Simulation summary

HSE06 predicts that a Mo dopant on a Si site (Mo_Si) in 4H-SiC (on the quasi-cubic site of Si, net spin 2 μB at charge 0 and 3 μB at charge -1) (remark: the spin is unsure) has an ε(0/−1) − Ev of 3.07 eV and an Ec − ε(0/−1) of 0.07 eV.

r2SCAN predicts that a Be dopant on a Hf site (Be_Hf) in monoclinic HfO2 (space group P21/c, no. 14) (net spin 1 μB at charge -1 and 0 μB at charge -2) (remark: it has rearranged away from the named sites; one charge is never the lowest (negative U); this method missed its lab check) has an ε(−1/−2) − Ev of 0.31 eV and an Ec − ε(−1/−2) of 4.28 eV.

rev-vdW-DF2 predicts that Al substituting for Mo in free-standing monolayer 2H-MoS2 (remark: such values missed their lab check) has an ε(−1/−2) − Ev of 1.86 eV, an Ec − ε(−1/−2) of -0.13 eV and a Fermi-level position of the -1/-2 charge-state transition, with the vacuum level as zero of -4.30 eV.